| Compound | System | Theory | d_min(Ga_ads-Cu_surf) [angstrom] |
|---|---|---|---|
| GaCl adsorbed on bare Cu(111) | coverage 1.14 per nm², intact | rev-vdW-DF2 | 2.43 |